DFT results

## Cu2PS3 (space group Imm2)
r²SCAN results
ε_2^inter(3 eV): 7.5
ε_2^inter(5 eV): 5.0

## HfFe4B2 (space group No. 136)
r²SCAN results
ε_2^inter(3 eV): 14
ε_2^inter(5 eV): 8.1

## alpha-Mn-type Hf5Re24
r²SCAN results
ε_2^inter(0.5 eV): 83
ε_2^inter(0.75 eV): 51
ε_2^inter(1 eV): 51
ε_2^inter(1.25 eV): 39
ε_2^inter(1.5 eV): 32
ε_2^inter(2 eV): 39

## La2Mg4NiPt (space group Amm2)
r²SCAN results
ε_2^inter(0.5 eV): 61
ε_2^inter(0.75 eV): 45
ε_2^inter(1 eV): 29
ε_2^inter(1.25 eV): 24
ε_2^inter(1.5 eV): 24
ε_2^inter(2 eV): 24

## La2Au6Ga (space group No. 164)
r²SCAN results
ε_2^inter(0.5 eV): 111
ε_2^inter(0.75 eV): 58
ε_2^inter(1 eV): 39
ε_2^inter(1.25 eV): 27
ε_2^inter(1.5 eV): 23
ε_2^inter(2 eV): 19

## Mg3Pt4In4 (space group No. 71)
r²SCAN results
ε_2^inter(3 eV): 8.9
ε_2^inter(5 eV): 6.0

## La2Pd4AuGe3 (space group P-4m2)
r²SCAN results
ε_2^inter(0.5 eV): 75
ε_2^inter(0.75 eV): 51
ε_2^inter(1 eV): 29
ε_2^inter(1.25 eV): 22
ε_2^inter(1.5 eV): 14
ε_2^inter(2 eV): 12

## SrPt2SnBi (space group No. 11)
r2SCAN+rVV10 results
ε_2^inter(3 eV): 8.6
ε_2^inter(5 eV): 7.6

## HfPd4Zn2Sn (space group P4/mmm)
r²SCAN results
ε_2^inter(3 eV): 14
ε_2^inter(5 eV): 7.4

## Ca10Pt7Ge3 (space group No. 193)
r²SCAN results
ε_2^inter(0.5 eV): 44
ε_2^inter(0.75 eV): 31
ε_2^inter(1 eV): 32
ε_2^inter(1.25 eV): 33
ε_2^inter(1.5 eV): 25
ε_2^inter(2 eV): 15

## Ag2AuSbSe4 (space group No. 82)
r2SCAN+rVV10 results
ε_2^inter(3 eV): 9.1
ε_2^inter(5 eV): 5.4

## Cr3Ni5 (space group No. 65)
r²SCAN results
ε_2^inter(0.5 eV): 93
ε_2^inter(0.75 eV): 59
ε_2^inter(1 eV): 43
ε_2^inter(1.25 eV): 36
ε_2^inter(1.5 eV): 29
ε_2^inter(2 eV): 30